Compound  System  Functional  Remark  Transition level above valence band of amorphous InGa3Zn2O8 (+3/+1) [eV]
V_O + H near the interface of a-HfO₂ on a-InGa₃Zn₂O₈  depth in a-HfO₂ = 1.0 Å, relative to interface 1  TASK  one site in one model; the passivant doesn't stay bonded at the defect; includes a wider rearrangement of the stack; the same calculation in HSE06 missed its lab check  2.30